[DD-PBE0 on HSE06 geometries] Ge-I, divacancy (V_Ge–V_Ge), at the measured lattice, charge -3, spin 1/2, about C1 symmetry, nucleus: Ge with 4 Ge at 2.45 to 2.52 Å, 2.52 Å from the atom with the most spin (remark: probably depends on the cell's size; sensitive to the k-mesh; rough, as it's sensitive to the k-mesh; the isotropic part lacks core polarization): isotropic component of the germanium-73 hyperfine tensor = -14.1 MHz, ⁷³Ge anisotropic hf coupling A_aniso (A∥ = A_iso + 2A_aniso) = -1.64 MHz